Calculated properties

B82 Ni2In, at a pressure of 2 GPa; DFT-PBEsol (remark: doubtful); density of states N(E) averaged over approximately EF ± 0.2 eV: 0.647 states/eV per atom
VRu5Co4 [P4/mmm]; revPBE; density of states N(E) averaged over approximately EF ± 0.2 eV: 1.300 states/eV per atom; near-EF spin polarization: -29.89 %; maximum local spin moment: 1.466 Bohr magnetons
NbWTe4 [P-6m2]; DFT-PBE; density of states N(E) averaged over approximately EF ± 0.2 eV: 0.566 states/eV per atom
LaTi2SbO6 [Cm]; DFT-PBEsol; density of states N(E) averaged over approximately EF ± 0.2 eV: 0.128 states/eV per atom